Formula; System; Method; Remark; Result
TaRu on CdZnTe2(001); -; DFT (r2SCAN); -; interface energy 0.74 J/m²
P21/m TaSe3(001) on I4/mmm Sr2TiO4(110); -; r²SCAN+rVV10; -; "shortest distance across 1.93 Å; interface dipole 0.93 eV"
A15 Nb3Au(100) on a rutile-type RuO2(100) substrate; -; r²SCAN+rVV10; -; "work of separation 5.47 J/m²; shortest distance across 1.97 Å; contact potential -1.93 eV"
monoclinic As2Te3(100) deposited on tetragonal NdOBr(001); -; r²SCAN+rVV10 with HSE06 band edges; 4f levels left out; "valence offset (film less substrate) 2.75 eV; conduction offset (film less substrate) -2.08 eV"
tetragonal Sr4P2O(001) on a cubic CaO(100) substrate; -; r²SCAN+rVV10; -; "work of separation 0.64 J/m²; shortest distance across 2.55 Å; interface dipole 1.07 eV"
crystalline MoAlN2 on amorphous HfSiO4 with 2 O/nm² between them; -; DFT (r2SCAN); a learned potential made the glass; "work function of the parted electrode 4.475 eV; unrelaxed work of separation 2.441 J/m²"
cubic Mg2Sn(111) on a tetragonal InGaAs2(100) [zincblende (110)] substrate; -; r²SCAN+rVV10; -; "work of separation 0.77 J/m²; shortest distance across 2.55 Å; interface dipole -1.16 eV"
B in place of Si at the interface of Pt2Si(001) on Si(001); 1.69×10¹⁴ per cm²; hybrid DFT (HSE06); "the contact is strongly strained; the reference site may not be converged; an idealized interface; the same calculation in r2SCAN failed its lab check"; "segregation energy (from the interior of Si) -0.57 eV; segregation energy (from the interior of Pt2Si) -1.28 eV; partition energy (inside Pt2Si less inside Si) 0.72 eV"
Zr(0001) bonded to CaWO4(001) (scheelite structure); -; r²SCAN+rVV10; -; spacing 1.37 Å
hexagonal TaB2(10-12) on a tetragonal Sr3Ti2O7(001) substrate; -; r²SCAN+rVV10; -; "shortest distance across 1.92 Å; interface dipole 2.80 eV"
Ni2Si/Si(100) contact, with interfacial B; -; DFT (r2SCAN); -; interface energy 1.27 J/m²
orthorhombic WP2(010) on a rhombohedral YOF(0001) substrate; -; r²SCAN+rVV10; -; "shortest distance across 2.90 Å; interface dipole 0.02 eV"
Nb3Ga on Si(001); -; DFT (r2SCAN); -; interface energy 0.35 J/m²
Ga-site Ge at the interface of TiN(111) with GaN(10-10); 3.03×10¹⁴ atoms/cm²; DFT (r2SCAN); "a nearly equal site gives another shift; a lone dopant may differ; an idealized interface; this method failed its lab check on Si and Ge"; shift of the electron barrier (doped less clean) -0.29 eV
trigonal SiO2(01-11) deposited on hexagonal CdSe(11-20); -; r²SCAN+rVV10 with HSE06 band edges; -; "valence offset (film less substrate) -2.91 eV; conduction offset (film less substrate) 3.50 eV"
cubic ScS(100) on a tetragonal SrO2(001) substrate; -; r²SCAN+rVV10; this method failed a lab check: work of separation; work of separation 5.99 J/m²